Calculated properties

[LAK on r2SCAN geometries] Ga2O3 with an amorphous structure, O atom (bonded to 3 Ga; 3.81 Å from the defect) at interstitial H (charge -1; as a hydroxyl; nearest metals Ga at 2.5 Å, Ga at 2.5 Å, Ga at 2.7 Å, Ga at 2.9 Å and Ga at 3.1 Å) (remark: such values missed their lab check; a learned potential made the glass; metals trap two of the electrons): quadrupole coupling C_Q of ¹⁷O = 5.36 MHz
[LAK on r2SCAN geometries] amorphous In-Ga-Zn oxide (In:Ga:Zn = 2:3:1), O atom (bonded to 3 In and 1 Zn; 2.78 Å from the defect) at an O vacancy (charge +2; the missing O was bonded to 2 In, 1 Ga and 1 Zn; nearest metals In at 2.3 Å, In at 2.6 Å, Zn at 2.7 Å, Ga at 2.7 Å and In at 3.4 Å) (remark: such values missed their lab check; a learned potential made the glass): quadrupole coupling C_Q of ¹⁷O = -4.29 MHz
[LAK on r2SCAN geometries] gallium zinc oxide (amorphous, 2 Ga per 1 Zn), O atom (bonded to 1 Ga and 2 Zn at 1.81 to 1.92 Å), non-defective cell, melt-quench realization 7 (remark: such values missed their lab check; a learned potential made the glass): quadrupole coupling C_Q of ¹⁷O = 5.32 MHz
[HSE06 on r2SCAN geometries] amorphous In-Ga-Zn oxide (In:Ga:Zn = 4:2:3), O atom (bonded to 3 In and 1 Zn; 3.06 Å from the defect) at an O vacancy holding two H (charge 0; as two H on metals; the missing O was bonded to 1 In, 1 Ga and 2 Zn; nearest metals Ga at 1.6 Å, Zn at 1.9 Å, In at 2.5 Å, Zn at 2.7 Å and Zn at 3.4 Å) (remark: such values missed their lab check; a learned potential made the glass; the sign means little, as η is near 1): quadrupole coupling C_Q of ¹⁷O = -2.36 MHz
[r2SCAN meta-GGA] indium zinc oxide (amorphous, 1 In per 2 Zn), O atom (bonded to 3 In and 1 Zn; 3.96 Å from the defect) at an O vacancy holding one H (charge -1; as H on metal; the missing O was bonded to 4 Zn; nearest metals Zn at 1.8 Å, Zn at 1.8 Å, Zn at 2.0 Å, Zn at 2.1 Å and Zn at 2.9 Å) (remark: such values missed their lab check; a learned potential made the glass; it may ionize in a larger cell; metals trap two of the electrons, and in HSE06 such forms are almost never as stable as charge +1): quadrupole coupling C_Q of ¹⁷O = -2.00 MHz, field-gradient asymmetry η = 0.73
[HSE06 on r2SCAN geometries] indium zinc oxide (amorphous, 1 In per 5 Zn), O atom (bonded to 4 Zn; 3.50 Å from the defect) at an O vacancy (charge +2; the missing O was bonded to 4 Zn; nearest metals Zn at 1.9 Å, Zn at 1.9 Å, Zn at 2.1 Å, Zn at 2.3 Å and Zn at 3.4 Å) (remark: such values missed their lab check; a learned potential made the glass; includes a lasting rearrangement of the glass): quadrupole coupling C_Q of ¹⁷O = -2.26 MHz
[HSE06 on r2SCAN geometries] indium gallium oxide (amorphous, 1 In per 2 Ga), O atom (bonded to 2 In and 1 Ga; 2.77 Å from the defect) at an O vacancy holding one H (charge -1; as H on metal; the missing O was bonded to 2 Ga; nearest metals Ga at 1.4 Å, Ga at 1.7 Å, Ga at 2.6 Å, In at 2.9 Å and In at 3.5 Å) (remark: such values missed their lab check; a learned potential made the glass; metals trap two of the electrons, and in HSE06 such forms are almost never as stable as charge +1): quadrupole coupling C_Q of ¹⁷O = 5.31 MHz
[LAK on r2SCAN geometries] amorphous oxide with a metal composition of In:Ga:Zn = 2:1:3, O atom (bonded to 1 In, 1 Ga and 2 Zn at 1.91 to 2.21 Å), non-defective cell, melt-quench realization 3 (remark: such values missed their lab check; a learned potential made the glass): quadrupole coupling C_Q of ¹⁷O = 4.65 MHz
[LAK on r2SCAN geometries] indium zinc oxide (amorphous, 1 In per 1 Zn), O atom (bonded to 2 In and 2 Zn; 3.18 Å from the defect) at an O vacancy holding two H (charge +2; as one H on metal and a hydroxyl; the missing O was bonded to 3 In and 1 Zn; nearest metals Zn at 1.8 Å, In at 2.2 Å, In at 2.3 Å, In at 2.8 Å and In at 3.0 Å) (remark: such values missed their lab check; a learned potential made the glass): quadrupole coupling C_Q of ¹⁷O = 4.30 MHz
[HSE06 on r2SCAN geometries] indium gallium oxide (amorphous, 1 In per 5 Ga), O atom (of a hydroxyl; neighbours Ga at 1.92 Å (which has 4 O), In at 2.24 Å (5 O); H at 0.996 Å; 1.0 Å from the defect) at interstitial H (charge -1; as a hydroxyl; nearest metals Ga at 2.6 Å, In at 2.7 Å, Ga at 2.8 Å, Ga at 2.9 Å and Ga at 3.2 Å) (remark: such values missed their lab check; a learned potential made the glass; metals trap two of the electrons, and in HSE06 such forms are almost never as stable as charge +1; includes a lasting rearrangement of the glass): quadrupole coupling C_Q of ¹⁷O = 6.95 MHz, field-gradient asymmetry η = 0.30
[r2SCAN with semicore states] indium gallium oxide (amorphous, 2 In per 1 Ga), O atom (bonded to 2 In and 1 Ga at 1.83 to 2.13 Å), non-defective cell, melt-quench realization 6 (remark: such values missed their lab check; a learned potential made the glass): quadrupole coupling C_Q of ¹⁷O = 4.83 MHz
[r2SCAN with semicore states] amorphous In-Ga-Zn oxide (In:Ga:Zn = 1:4:1), O atom (bonded to 2 In and 1 Ga at 1.85 to 2.19 Å), defect-free, quenched sample 6 (remark: such values missed their lab check; a learned potential made the glass): quadrupole coupling C_Q of ¹⁷O = 5.09 MHz
[HSE06 on r2SCAN geometries] indium gallium oxide (amorphous, 1 In per 1 Ga), O atom (bonded to 2 In and 1 Ga; 3.20 Å from the defect) at interstitial H (charge +1; as a hydroxyl; nearest metals In at 2.6 Å, In at 2.6 Å, In at 3.0 Å, In at 3.4 Å and In at 3.4 Å) (remark: such values missed their lab check; a learned potential made the glass): quadrupole coupling C_Q of ¹⁷O = 5.78 MHz
[r2SCAN with semicore states] amorphous oxide with a metal composition of In:Ga:Zn = 2:1:2, O atom (bonded to 2 In and 1 Zn at 2.01 to 2.10 Å), non-defective cell, melt-quench realization 6 (remark: such values missed their lab check; a learned potential made the glass; the sign means little, as η is near 1): quadrupole coupling C_Q of ¹⁷O = -4.36 MHz
[LAK on r2SCAN geometries] gallium zinc oxide (amorphous, 5 Ga per 1 Zn), O atom (bonded to 3 Ga; 3.77 Å from the defect) at interstitial H (charge -1; as a hydroxyl; nearest metals Ga at 2.5 Å, Ga at 2.8 Å, Ga at 2.8 Å, Ga at 2.8 Å and Zn at 3.2 Å) (remark: such values missed their lab check; a learned potential made the glass; metals trap two of the electrons): quadrupole coupling C_Q of ¹⁷O = 4.98 MHz
[r2SCAN with semicore states] amorphous In-Zn oxide (In:Zn = 2:1), O atom (bonded to 3 In and 1 Zn at 2.03 to 2.31 Å), defect-free, quenched sample 4 (remark: such values missed their lab check; a learned potential made the glass): quadrupole coupling C_Q of ¹⁷O = 2.82 MHz
[r2SCAN meta-GGA] amorphous oxide with a metal composition of In:Ga:Zn = 1:2:1, O atom (bonded to 1 In and 2 Ga; 2.59 Å from the defect) at interstitial H (charge -1; as a hydroxyl; nearest metals Ga at 2.5 Å, Ga at 2.5 Å, Ga at 2.8 Å, In at 2.8 Å and In at 3.0 Å) (remark: such values missed their lab check; a learned potential made the glass; it may ionize in a larger cell; metals trap two of the electrons, and in HSE06 such forms are almost never as stable as charge +1; includes a lasting rearrangement of the glass): quadrupole coupling C_Q of ¹⁷O = 5.17 MHz, field-gradient asymmetry η = 0.56
[HSE06 on r2SCAN geometries] amorphous oxide with a metal composition of In:Ga:Zn = 1:1:4, O atom (bonded to 3 Zn; 3.13 Å from the defect) at an O vacancy with one H 3.8 Å away (charge -1; as H on metal; the missing O was bonded to 1 In, 1 Ga and 2 Zn; the metals nearest to the vacant site are Zn at 1.6 Å, In at 1.6 Å, Zn at 2.1 Å, Zn at 2.4 Å and Ga at 2.9 Å) (remark: such values missed their lab check; a learned potential made the glass; it may ionize in a larger cell; metals trap two of the electrons, and in HSE06 such forms are almost never as stable as charge +1): quadrupole coupling C_Q of ¹⁷O = 3.40 MHz
[LAK on r2SCAN geometries] amorphous oxide with a metal composition of In:Ga:Zn = 1:3:2, O atom (bonded to 2 Ga and 1 Zn; 3.79 Å from the defect) at an O vacancy (charge +2; the missing O was bonded to 2 Ga and 1 Zn; nearest metals Ga at 1.9 Å, Zn at 2.6 Å, Ga at 2.6 Å, Ga at 3.3 Å and Zn at 3.4 Å) (remark: such values missed their lab check; a learned potential made the glass): quadrupole coupling C_Q of ¹⁷O = 5.54 MHz
[LAK on r2SCAN geometries] gallium zinc oxide (amorphous, 1 Ga per 2 Zn), O atom (bonded to 1 Ga and 3 Zn; 2.73 Å from the defect) at an O vacancy holding one H (charge +1; as H on metal; the missing O was bonded to 1 Ga and 3 Zn; nearest metals Ga at 1.9 Å, Zn at 2.0 Å, Zn at 2.5 Å, Zn at 2.6 Å and Zn at 3.5 Å) (remark: such values missed their lab check; a learned potential made the glass): quadrupole coupling C_Q of ¹⁷O = 2.96 MHz
[HSE06 on r2SCAN geometries] amorphous oxide with a metal composition of In:Ga:Zn = 1:1:2, O atom (bonded to 1 In, 1 Ga and 2 Zn; 2.81 Å from the defect) at an O vacancy (charge 0; the missing O was bonded to 2 In, 1 Ga and 1 Zn; nearest metals Ga at 1.6 Å, In at 1.9 Å, Zn at 2.3 Å, In at 2.7 Å and Ga at 3.0 Å) (remark: such values missed their lab check; a learned potential made the glass; includes a lasting rearrangement of the glass): quadrupole coupling C_Q of ¹⁷O = 2.26 MHz
[LAK on r2SCAN geometries] amorphous In-Ga oxide (In:Ga = 3:1), O atom (bonded to 4 In at 2.07 to 2.32 Å), defect-free, quenched sample 6 (remark: such values missed their lab check; a learned potential made the glass; the sign means little, as η is near 1): quadrupole coupling C_Q of ¹⁷O = 1.95 MHz
[HSE06 on r2SCAN geometries] non-crystalline InGaZnO4 formed by cooling at 3 kelvin per picosecond, O atom (bonded to 1 In, 1 Ga and 2 Zn; 3.27 Å from the defect) at an O vacancy (charge +2; the missing O was bonded to 1 Ga and 2 Zn; nearest metals Zn at 2.1 Å, Ga at 2.1 Å, Zn at 2.9 Å, In at 2.9 Å and Ga at 3.1 Å) (remark: such values missed their lab check; a learned potential made the glass; includes a lasting rearrangement of the glass): quadrupole coupling C_Q of ¹⁷O = 3.43 MHz
[LAK on r2SCAN geometries] indium zinc oxide (amorphous, 1 In per 3 Zn), O atom (bonded to 2 In and 2 Zn; 3.14 Å from the defect) at an O vacancy (charge 0; the missing O was bonded to 4 Zn; nearest metals Zn at 1.6 Å, Zn at 1.8 Å, Zn at 1.9 Å, Zn at 2.1 Å and Zn at 3.5 Å) (remark: such values missed their lab check; a learned potential made the glass): quadrupole coupling C_Q of ¹⁷O = 2.66 MHz